First-principles data

PBE+D3(BJ) predicts that Al2B2PN3 in Pm, #6 (remark: doubtful: it includes the strain energy of another functional's geometry) has an energy of mixing from AlBN2 and AlBP2 in the Pmc21 structure of 372.8 meV/atom.